Simulation summary

Compound; Symmetry; Case; Functional; Ionization potential [eV]
tetragonal Al4 Ga1 N2 P3 (1 0 0); I-4m2; film thickness 7.2 Å; HISS; 5.36